Calculations on the gas-phase dissociative ionization e⁻ + AlMe2(NHtBu) → AlMe2 + NHtBu⁺ (rearranged) + 2 e⁻ with ωB97M-V//ωB97X-D3(BJ) (remark: not checked against measurements) yield a minimum energy thermochemically required for the reaction at 0 K of 9.37 eV.